First-principles data

Within a fit to the RPA's screening (on r2SCAN's bands), copper zinc tin sulfide (I-42m) is found to have a range-separation parameter of 1.26 Å⁻¹.

Within DFT (r2SCAN), Li2O (Fm-3m) (temperature: 300) is found to have a r2SCAN BTE lattice thermal conductivity along c at 300 K of 22.34 W m⁻¹ K⁻¹.

Cu2VO3(AsO4) (Cm) was studied in r2SCAN+U, where its calculated Kane energy at the minimum direct band gap equals 0.05 eV, its calculated absorption onset offset E_onset − Eg equals 0.19 eV, its Δn at 589 nm equals 0.195 and its n(589 nm) equals 2.37.

Within strained cells' levels (r2SCAN, without spin-orbit coupling), Sc4C3 (I-43d) is found to have a deformation potential Ξ of the conduction band of 3.7 eV.

Sr3CaO4 (I4/mmm) was studied in hybrid DFT (HSE06), where its calculated minimum direct energy gap equals 4.88 eV.

RhAs2 (P21/c) was studied in DFT (r2SCAN), where its direction-averaged CLTE at 300 K (full QHA with r2SCAN) equals 7.3 10⁻⁶/K and its percentage of the positive CTE contribution offset by negative-Grüneisen modes at 300 K (r2SCAN) equals 0.00 %.

Within r2SCAN+DMFT at 600 K with J = 1.05 eV and a fixed double counting, TaMn3 (Fm-3m) (j: 1.05, double counting: fixed, bands: r2scan, kelvin: 600, wavelength: 5000) is found to have an energy gap of the paramagnetic phase in the DMFT optical-response calculation of 0.0 eV, a 5000 nm optical reflectivity within DMFT of 84 %, an α_DMFT(λ = 5000 nm) of 29.1 per μm, an optical spectral weight ratio SW_DMFT/SW_band (0.5 eV cutoff) of 70 %, a DMFT solar absorptance of a flat metal surface of 37 % and a daylight transmittance of a 10 nm film of the metal from dynamical mean-field theory of 21 %.

Within r2SCAN+U, KNiGaF6 (P312) (remark: the magnetic order is undecided) is found to have a magnetization M of 0.22 Bohr magnetons per atom.

Y2Zr3Si4 (P21/c) was studied in DFT (r2SCAN), where its volume per atom equals 20.2 Å³/atom.

Within DFT (r2SCAN), the Mg2Si2Sb3P (1 0 1) surface (C2) is found to have a specific surface energy of 0.63 J/m2.

Within r2SCANh, hexagonal zinc metatitanate is found to have a volume per atom of 10.2 Å³/atom.

Within DFT (r2SCAN), Cu2MgGeTe4 (I-42m) is found to have a high-frequency dielectric constant ε∞ (r2SCAN) of 12.50.